{"compound": "Ta2W4C3N3", "space_group": "Cm", "method": "SCAN", "density of states within about 0.4 eV of the Fermi level [states/eV per atom]": 0.164}
{"compound": "indium", "space_group": "I4/mmm", "method": "r²SCAN", "density of states within about 0.4 eV of the Fermi level [states/eV per atom]": 0.425}
{"compound": "Pt2HgSe3", "space_group": "P-3m1", "system": "Au_Pt (6-fold site), Au doping level: 8.33%", "method": "LDA", "density of states within about 0.4 eV of the Fermi level [states/eV per atom]": 0.191}
{"compound": "GaAlNAs", "space_group": "P3m1", "method": "PBE+D3", "density of states within about 0.4 eV of the Fermi level [states/eV per atom]": 0.108}